Simulation summary

## Si (silicon), indium at a substitutional site, net charge -1 per defect, number density 1 x 10^20/cm^3, scattering by free charge carriers excluded
PBEsol (partly with r²SCAN force constants) + T-matrix and Boltzmann transport results
remark: the same calculation in r2SCAN missed its lab check on dopants that give free carriers
lattice thermal conductivity at 300 K (with only the defect's mass change): 66.3 W/(m K)
lattice thermal conductivity at 300 K (with only the defect's force-constant change): 101 W/(m K)

## 4H-silicon carbide, lithium-on-silicon substitution, neutral defects on silicon k sites in 4H, 3 unpaired spins each, orientationally averaged
r²SCAN + T-matrix and Boltzmann transport results
remark: this method missed its lab check; leaves out scattering by the defect's spin or reorientation; the change in the bonds probably reaches beyond the atoms calculated; rough, as it's largely extrapolated to long waves
lattice thermal conductivity at 300 K (1e21 defects/cm³): 70.3 W/(m K)